Simulation summary

diffusion of the pair of substitutional Si and a vacancy on Ti sites along the Σ3 (111)[1-10] symmetric tilt grain boundary in rock-salt TiN by DFT (r2SCAN) (remark: not checked against measurements) -> defect formation energy at the boundary minus that of the same defect in bulk TiN 0.13 eV